First-principles data

Compound, Space group, Theory, Result
In7NP6, I-4m2, PET-OMAD-S (machine-learned potential), ΔEf -0.1 eV atom⁻¹
Sc4S3O3, C2, DFT-HSE06, average volume per atom 17 Å3/atom